First-principles data

| compound | symmetry | system | method | result |
|---|---|---|---|---|
| triclinic zinc molybdate(011̄) surface | - | O-terminated, with 2 O beneath | r²SCAN | outward displacement of the outermost O atoms relative to the slab centre -0.04 Å |
| Sr₄Ga(CN₂)N₃(001) surface | P2₁/c | terminated by 2 Sr, with N beneath | r²SCAN | outward displacement of the outermost Sr atoms relative to the slab centre -0.16 Å |
| ScMg₂Ag(110) surface | F4̄3m | ScMg₂Ag-terminated, with ScMg₂Ag beneath | r²SCAN | outward displacement of the outermost Ag atoms relative to the slab centre -0.21 Å; outward displacement of the outermost Sc atoms relative to the slab centre -0.14 Å |
| AgBO2 | Cc | (010) surface, ending in Ag over O | r²SCAN | outward displacement of the outermost Ag atoms relative to the slab centre -1.19 Å |
| CeAu₂In(100) surface | Fm3̄m | terminated by a half layer of Au, with CeIn beneath | r²SCAN | outward displacement of the outermost Au atoms relative to the slab centre -0.31 Å |
| ScRhGe(001) surface | Pnma | Sc-terminated, with Ge beneath | r²SCAN | outward displacement of the outermost Sc atoms relative to the slab centre -0.29 Å |
| MgAlBO4 | Pnma | (100) surface, ending in Mg over 2 O | r²SCAN | outward displacement of the outermost Mg atoms relative to the slab centre -0.46 Å |
| La2Ni5B4 | C2/m | (110) surface, ending in B over Ni | r²SCAN | outward displacement of the outermost B atoms relative to the slab centre -0.40 Å |
| copper(I) phosphate(0001) surface | P3̄m1 | terminated by 3 O, with 3 Cu beneath | r²SCAN | outward displacement of the outermost O atoms relative to the slab centre 0.00 Å |
| SrIrSi2 | Cmcm | (110) surface, ending in Sr over Si | r²SCAN | outward displacement of the outermost Sr atoms relative to the slab centre -0.07 Å |
| MnSiON(100) surface | Pca2₁ | Mn-terminated, with Si beneath | r²SCAN | outward displacement of the outermost Mn atoms relative to the slab centre -0.96 Å |
| MnFe₄SiB₂(001) surface | I4/mcm | terminated by a half layer of Si, with 2 Fe beneath | r²SCAN | outward displacement of the outermost Si atoms relative to the slab centre -0.03 Å |
| lithium titanyl phosphate(100) surface | Pnma | O-terminated, with O, Ti, O₂P and O beneath | r²SCAN | outward displacement of the outermost O atoms relative to the slab centre 0.03 Å |
| Sr₂Bi₂O₅(100) surface | Pnma | O-terminated, with Bi beneath | r²SCAN | outward displacement of the outermost O atoms relative to the slab centre -0.16 Å |
| Ti₄GeSi₇(011) surface | I2₁2₁2₁ | terminated by a half layer of TiGeSi, with TiSi₂ beneath | r²SCAN | outward displacement of the outermost Ti atoms relative to the slab centre -0.13 Å; outward displacement of the outermost Ge atoms relative to the slab centre -0.10 Å; outward displacement of the outermost Si atoms relative to the slab centre 0.03 Å |
| cesium tetrathiotungstate(101) surface | Pnma | Cs-terminated, with 2 S and S beneath | r2SCAN+rVV10 | outward displacement of the outermost Cs atoms relative to the slab centre -0.33 Å |
| stannite copper zinc germanium selenide(001) surface | - | terminated by a half layer of Cu, with 2 Se beneath | r²SCAN | outward displacement of the outermost Cu atoms relative to the slab centre -1.11 Å |
| wolframite-type scandium niobate(010) surface | - | terminated by 2 O, with Sc beneath | r²SCAN | outward displacement of the outermost O atoms relative to the slab centre 0.02 Å |
| Sr₂Ir(110) surface | Fm3̄m | Sr₂Ir-terminated, with Sr₂Ir beneath | r²SCAN | outward displacement of the outermost Ir atoms relative to the slab centre -0.21 Å; outward displacement of the outermost Sr atoms relative to the slab centre 0.04 Å |
| Sc₅Ag₄In(110) surface | P4/mmm | Sc₅Ag₄In-terminated, with Sc₅Ag₄In beneath | r²SCAN | outward displacement of the outermost Ag atoms relative to the slab centre -0.20 Å; outward displacement of the outermost In atoms relative to the slab centre 0.20 Å; outward displacement of the outermost Sc atoms relative to the slab centre 0.00 Å |
| Y₂CoCrO₆(113̄) surface | P2₁/c | terminated by 3 O, with O beneath | r2SCAN+U | outward displacement of the outermost O atoms relative to the slab centre -0.15 Å |
| CaAuAl4Ge2 | R-3m | (10-14) surface, ending in Al over Al and Ge | r²SCAN | outward displacement of the outermost Al atoms relative to the slab centre -0.25 Å |
| K₂Nd(NO₃)₅·2H₂O(010) surface | Fdd2 | terminated by H (out of KOH), with H, O, KO (out of KOH), N, 2 O, O, O, O, O, N, NdNO, N, O, O, O, O, 2 O, N, KOH, H, O, O, H, KOH and N beneath | r²SCAN | outward displacement of the outermost H atoms relative to the slab centre -0.22 Å |
| reidite (zirconium silicate) | I4₁/a | (101) facet, ZrO-terminated, with O beneath | r²SCAN | outward displacement of the outermost O atoms relative to the slab centre 0.25 Å; outward displacement of the outermost Zr atoms relative to the slab centre -0.28 Å |
| TaMnRuRh(100) surface | F4̄3m | terminated by a half layer of RuRh, with TaMn beneath | r²SCAN | outward displacement of the outermost Ru atoms relative to the slab centre -0.23 Å; outward displacement of the outermost Rh atoms relative to the slab centre -0.21 Å |
| BaGa₄(001) surface | I4/mmm | terminated by a half layer of Ba, with Ga beneath | r²SCAN | outward displacement of the outermost Ba atoms relative to the slab centre -0.14 Å |
| LiSr₃RuO₆(112̄0) surface | R3̄c | terminated by 2 Sr, with 2 O beneath | r²SCAN | outward displacement of the outermost Sr atoms relative to the slab centre -0.20 Å |
| α-MnMoO4-type CrVO4 | C2/m | (110) surface, ending in O over O and Cr | r2SCAN+U | outward displacement of the outermost O atoms relative to the slab centre -0.15 Å |
| Sr₂LaSbO₆(010) surface | P2₁/c | O-terminated, with O and SrO beneath | r²SCAN | outward displacement of the outermost O atoms relative to the slab centre -0.43 Å |
| KBaFeO3 | Cmce | (001) surface, ending in O over Ba | r2SCAN+U | outward displacement of the outermost O atoms relative to the slab centre -0.13 Å |
| SrCoGa₄(101) surface | Pmma | terminated by a half layer of Ga, with Sr beneath | r²SCAN | outward displacement of the outermost Ga atoms relative to the slab centre -0.07 Å |
| La2Zn17 | R-3m | (10-11) surface, ending in half a plane of Zn over LaZn2 | r²SCAN | outward displacement of the outermost Zn atoms relative to the slab centre -0.34 Å |